Computed values

monoclinic K3NaH2O2Cl2 (space group Pm); DFT-LDA (remark: doubtful: it includes the strain energy of another functional's geometry); formation enthalpy -1.74 eV per atom
monoclinic CaMgTl2I6 (space group Pm); DFT-LDA; enthalpy of mixing ΔH_mix from the P21/m end members CaTlI3 and MgTlI3 5.241 meV per atom; hole conductivity effective mass (directional harmonic mean) 0.514 m0
Sr2PtRh3 (space group R-3m); r2SCAN meta-GGA; e-ph resistivity at 300 K (I ∥ ab) 31.07 μΩ-cm; phonon-limited electrical resistivity ρc at 300 K 25.29 μΩ-cm; electron-phonon coupling constant λ 0.506; mean free path of electrons at 300 K 6.321 nm
tetragonal Hf3Se2 (space group I4/mmm), under uniaxial strain of +1.5% in the [110] direction, other dimensions fixed; r2SCAN+D3(BJ); density of states within about 0.2 eV of the Fermi energy 0.297 states/eV per atom; ΔE vs. the undeformed cell 4.137 meV per atom; longitudinal stress in uniaxial tension (+) or compression (−) 3.984 GPa
tetragonal Pt2AuAl (space group P4/mmm); MACE-MPA-0 (machine-learned potential); incompressibility 202 GPa
rhombohedral Ca3Sc4O9 (space group R-3); HSE06 hybrid DFT; mass per unit volume 3.560 g/cm^3; average distance from each atom to its closest neighbor 2.119 Å; a 5.537 Å; c-axis lattice parameter 23.40 Å; mean first-shell distance at the Ca site 2.674 Å
monoclinic Cd2VO4 (space group C2/m); HSE12; S-wave velocity of the polycrystalline material 2.611 km s⁻¹; Debye temperature from elastic constants 371.4 K
KScO2 (space group P4/nmm); LAK; volume per atom 16.9 Å³ per atom
LiScO2 (space group I41/amd); DFT-LDA; volume per atom 9.7 Å³ per atom
Ca2ZnTe2S (space group Immm); r2SCAN meta-GGA; formation enthalpy -1.45 eV per atom
trigonal In2Ga2As3Sb (space group P3m1), uniaxially strained by -1.6% along [1-100]; r2SCAN50; volume per atom 25.8 Å³ per atom
orthorhombic PtSbTe (space group Pmn2_1); r2SCAN meta-GGA; formation enthalpy -0.42 eV per atom